We ran HSE06 hybrid DFT on the (100) surface plane of Ba4PBiO in No. 107 (10.2 Å thick) (remark: doubtful: it includes the strain energy of another functional's geometry) and found that its surface formation energy is 0.44 J m⁻². We ran HSE06 hybrid DFT on the (11-20) surface plane of CsLi2BiBr6 in No. 148 (3.5 Å thick) and found that its electron affinity (EA) is 5.06 eV. We ran r2SCAN+D3(BJ)-ATM on In2B2PAs3 in No. 8 and found that its formation enthalpy is 0.09 eV/atom. We ran MS-PBEl on AlGaSeSTe in Cc (remark: doubtful: it includes the strain energy of another functional's geometry) and found that its enthalpy of mixing ΔH_mix from the Cc end members Ga2SeSTe and Al2SeSTe is 8.683 meV/atom.